Calculated properties

PdMnNi3 (Imm2) by PBEsol+DMFT → largest paramagnetic-state d-shell local moment at long times 3.491 Bohr magnetons, largest unscreened (instantaneous) d-shell local moment 3.662 Bohr magnetons